## BaAuSn(100) surface (Imm2), 9.9 Å film
PBEsol results
surface energy per unit area: 0.8 J m-2

## PdZrSb2 (P4/nmm), (100) surface, 6.3 Å film
HSE12s+SOC results
remark: doubtful: it includes the strain energy of another functional's geometry
surface energy per unit area: 1.1 J m-2

## TaFe(110) surface (Pm-3m), 6.4 Å film
PBEsol results
surface energy per unit area: 2.6 J m-2

## CaZn2GaSi(100) surface (I-4m2), 4.0 Å film
r²SCAN results
surface energy per unit area: 0.9 J m-2